Simulation summary

Task: estimate the r2SCAN on HSE06 geometries result for a B–S defect pair (B$_\text{Si}$–S$_\text{Si}$) in silicon (Si) (charge 0, spin 1/2, about C3v symmetry, nucleus: S with 3 Si at 2.32 to 2.33 Å, part of the defect, 3.06 Å from the atom with the most spin) (remark: probably depends on the cell's size).
Answer: ³³S nuclear quadrupole coupling constant 20.0 MHz and Voronoi atomic spin population ρ 0.024 electrons